Computed values

Compound  Space group  Theory  Density [g/cm³]  Mean distance to the nearest neighbour [Å]  Lattice constant a [Å]  Lattice constant c [Å]  Mean distance from the Ir site to its 11 nearest neighbours [Å]
Fe₃CoPdIr  P3m1, #156  DFT-PBEsol  11.68  2.429  4.118  5.083  2.607